{"formula": "WGeSi", "sg": "Cm", "case": "neutral silicon-site vacancy (V_{Si}) (next to 5 Ge and 5 W), 36-atom supercell, referenced to the pure elements", "xc": "PET-MAD-S 1.6 (machine-learned potential)", "formation energy [eV]": 1.2}